First-principles data

We ran r2SCAN on boron substituted for silicon at the Σ11 (113)[1-10] symmetrical tilt grain boundary in fluorite-structured CoSi2 (on a Si site at a distance of 1.6 Å from the grain boundary plane, 1 solute atom per 0.94 nm² of boundary) (remark: not checked against measurements) and found that its segregation energy from a substitutional site in bulk CoSi2 (negative if bound) is -0.39 eV.